pristine CoSi₂(111) terminated by a complete Si–Co–Si triple layer, surface Co atom (bonded to H and 7 Si; 0.5 Å below the adsorbate-free surface's top heavy atom) beside reacted SiH4 (split into SiH3 (on Co) and H (on Co and Si)), coverage 0.91 per nm² by r2SCAN ΔSCF on r2SCAN+rVV10 geometries (remark: its lab check passed, but had no case like this; its calibration, in a metal, may not carry over; other products may be lower) -> core-level Co 2p3/2 binding energy (from the Fermi level, calibrated to one measured line) 778.43 eV
clean Co(0001), surface Co atom (bonded to 9 Co, and to S of the adsorbate; 0.1 Å above the adsorbate-free surface's top heavy atom; one of 2 alike) beside reacted MeSH (split into CH3S (on Co) and H (on Co)), coverage 1.19 per nm² by RPBE ΔSCF on r2SCAN+rVV10 geometries (remark: its lab check passed, but had no case like this; its calibration, in a metal, may not carry over; other products may be lower; about the mean of a spin-split line) -> core-level Co 2p3/2 binding energy (from the Fermi level, calibrated to one measured line) 778.16 eV